## Al2InGaSe2S2 [P1]
r2SCAN+D3(BJ) results
electron effective mass: 0.54 m0

## YAgSn [P6_3mc], +1.2% biaxial strain in the (0001) plane
SevenNet-0 (machine-learned potential) results
E(ε) − E(0): 2.668 meV per atom
avg. in-plane stress (+ = tension): 1.442 GPa